Compound & Space group & Case & Method & Result \\
\hline
scheelite-type hafnium germanate & - & substitutional iridium impurity at the hafnium site, 1 in 10 & r²SCAN+rVV10 & cell spin magnetic moment 1 Bohr magnetons; maximum site-projected spin moment 0.563 Bohr magnetons \\
PtCu3 intermetallic & Pm-3m & (311) slab, 5.5 Å film & r2SCAN & vacuum work function 4.72 eV \\
Ta4Nb3N7 & P-6m2 & C substituting for N (site 4 of 4), 14.3% C & HSE06 & calculated highest occupied to lowest unoccupied eigenvalue gap 0.000 eV \\
Sc2ZrCoCu2Al3 & Amm2 & - & PBEsol & electronic DOS in a window of about ±0.4 eV centered on the Fermi energy 0.871 states/eV per atom \\